Mo₃Nb₂Ta (I4/mmm, No. 139), I4/mmm ordering, 67% unlike pairs by PBEsol -> isotropic aggregate VP 5.628 km/s, polycrystalline transverse sound velocity 2.782 km/s, θD from elastic constants 366.7 K
VOI (P2/c, No. 13) by PBE0 -> net magnetic moment μ 0.00 μ_B/atom
Ga2In2B2AsSb5 (Pmm2) by PET-OMAD-S (machine-learned potential) -> atomic volume 25.2 Å³/atom
Al₂Ge₂Te₇ (C2/m, No. 12) by PBEsol -> computed band gap Eg 0.00 eV
indium bismuthide (P4/mmm, No. 123), at 2 GPa by HSE06 -> computed band gap Eg 0.00 eV
AgTi₂ (Cmcm, No. 63) by HSE06 -> net magnetic moment μ 0.68 μ_B/atom
VWMoSe6 (P3m1), on the lattice of NbWMoSe6 by PBEsol+SOC -> electronic DOS in a window of about ±0.2 eV centered on the Fermi energy 0.198 states/eV per atom, largest on-site spin moment 0.851 Bohr magnetons, largest orbital moment magnitude on any atom 0.001 Bohr magnetons
PbFe₂Si (P4/mmm, No. 123) by PBEsol -> net magnetic moment μ 0.84 μ_B/atom